First-principles data

| Crystal | Symmetry | System | Method | Remark | Result |
|---|---|---|---|---|---|
| Mg1 Se4 Sn1 Zn2 | #121 | - | DFT-PBEsol | - | V/N 26.6 Å³ per atom |
| Al3 La3 Si2 Zn1 | #189 | (10-10) surface, film thickness 12.5 Å | DFT-r2SCAN | - | surface energy 1.00 J/m^2 |
| Mo5Ag2 | I4/mmm | - | PET-OMat-S (machine-learned potential) | - | B0 162 GPa |
| Ni1 Pd1 Ta1 Te3 | - | point defect v_Ta^× in a sheet, 36-atom simulation cell | DFT-HSE06 | - | average DOS within approximately ±0.4 eV of the Fermi level 0.364 states/eV per atom |
| Ge2 Na2 O6 S1 Zr1 | #1 | dopants far apart | MACE-MPA-0 (machine-learned potential) | - | pair association energy (negative favors association) 0.663 eV |
| Se1 Sn1 | #11 | two-dimensional crystal, 1L | DFT-r2SCAN | doubtful: it includes the strain energy of another functional's geometry | formation energy -0.37 eV per atom |
| ZrWO4 | I41/amd | (110) surface, 3.5 Å film | DFT-r2SCAN | - | average DOS within approximately ±0.2 eV of the Fermi level 0.646 states/eV per atom |
| Mn1 P1 Rb1 | #129 | (100) surface, film thickness 13.4 Å | DFT-HSE06 | - | net magnetic moment μ 1.22 μ_B/atom |
| Bi1 Ge2 In1 Te5 | #156 | point defect Si_In, site fraction 1/4 | r²SCAN+rVV10 | - | substitution energy E_sub 0.99 eV |
| Ge1 S2 Se4 Sn2 | #12 | two-dimensional crystal, layer count 2 | r²SCAN+D3(BJ) | - | electron affinity χ 5.51 eV |
| Lu2S2Te | Immm | (010) surface, 10.4 Å film | r²SCAN+D3(BJ)-ATM+SOC | - | IP 5.70 eV |
| beta-Mn-type Mo3Al2C | - | - | MS0 | doubtful: it includes the strain energy of another functional's geometry | formation energy -0.13 eV per atom |